compound, system, theory, remark, quadrupole coupling C_Q of ¹⁷O [MHz], field-gradient asymmetry η
low-density amorphous InGaZnO₄ (5.53 g/cm³), "O atom (bonded to 1 Ga and 3 Zn at 1.87 to 2.08 Å), quenched structure 1, no defects", r2SCAN, such values missed their lab check; a learned potential made the glass, -1.25, 0.65